Within RPBE//rev-vdW-DF2, AlH₂F* → AlHF* + H* on Rh(111) (remark: a bond is so stretched that an adsorbate may be little more than its pieces) is found to have a forward activation barrier from the adsorbed reactant of 0.04 eV.
In on Bi's site in free-standing monolayer BiOCl was studied in r2SCAN+rVV10 (remark: such values missed their lab check), where its (2−/0) CTL above the VBM equals 2.97 eV, its (2−/0) CTL below the CBM equals 0.23 eV and its vacuum-referenced (0/-2) charge transition level equals -4.74 eV.
gaseous Al(acac)Cl2 (10 Pa in 100 Pa of N2, acac: acetylacetonate) was studied in unimolecular rate theory on ωB97M(2)//PBE0-D3(BJ) (remark: the same calculation in ωB97M-V missed its lab check on main-group rates; faster routes may be missing), where its lg(k_upper / s⁻¹) at 100 °C, one-step unimolecular decomposition, sum over channels equals -28.7, its lg(k_upper / s⁻¹) at 200 °C, one-step unimolecular decomposition, sum over channels equals -18.2, its lg(k_upper / s⁻¹) at 300 °C, one-step unimolecular decomposition, sum over channels equals -12.3, its lg(k_upper / s⁻¹) at 400 °C, one-step unimolecular decomposition, sum over channels equals -8.3 and its lower bound on decomposition temperature T_dec, defined by a total one-step unimolecular rate of 0.01 s⁻¹ equals 660 °C.
the reaction Mo((CH3)3CNH2)((CH3)3CN)(NH2)* → Mo((CH3)3CN)(NH2)* + (CH3)3CNH2* on Mo/N-terminated β-Mo2N(001) was studied in optB88-vdW//rev-vdW-DF2 (remark: this method puts whole depositions too far uphill; the program warned about an electronic state), where its reaction energy for separately adsorbed reactants and products equals -0.51 eV.